We ran r²SCAN on Ir (space group Fm-3m, cubic) (constant hydrostatic P = −2 GPa, tension ∥ [111], other σ_ij relaxed, σ and ε referenced to the state under P alone) and found that its distance between the Ir-Ir neighbours that the load stretches most (at 0% tensile strain) is 2.723 Å, its distance between the Ir-Ir neighbours that the load stretches most (at 1% tensile strain) is 2.739 Å, its distance between the Ir-Ir neighbours that the load stretches most (at 2.5% tensile strain) is 2.764 Å and its distance between the Ir-Ir neighbours that the load stretches most (at 5% tensile strain) is 2.807 Å.